DFT results

| Formula | Symmetry | Functional | H adsorption energy (RPBE) [eV] |
|---|---|---|---|
| pyrite-type PtBi2(100) | Pa-3 | RPBE | 0.17 |